Simulation summary

At the r²SCAN level, ordered Ba0.5Sr0.5Zr0.5Ti0.5O3 (space group Pmm2, No. 25) (+1.5% biaxial strain in the (001) plane) (remark: doubtful) shows a smallest first-neighbour distance of oxygen of 1.813 angstrom.